## CaMg14ZnO16 (P4/mmm)
r2SCAN results
energy separation between the two highest valence bands: 0.33 eV

## Cl3 Cs1 Cu2 (Cmcm, #63)
r²SCAN+rVV10 results
energy separation between the two highest valence bands: 0.03 eV

## Na2BiAcF8 (Pmmm)
r2SCAN results
energy separation between the two highest valence bands: 1.20 eV

## Ca3 P2 (P-3m1, #164)
r²SCAN+rVV10 results
energy separation between the two highest valence bands: 0.73 eV

## Cs3HoY2Se6 (C2/m)
r²SCAN+rVV10 results
energy separation between the two highest valence bands: 0.00 eV

## Ba1 Cs2 I4 (C2/m, #12)
r²SCAN+rVV10 results
energy separation between the two highest valence bands: 0.27 eV

## Mo1 O3 (Pnma, #62)
r2SCAN results
energy separation between the two highest valence bands: 0.00 eV

## Ge1 Mg2 O4 (Imma, #74)
r2SCAN results
energy separation between the two highest valence bands: 0.06 eV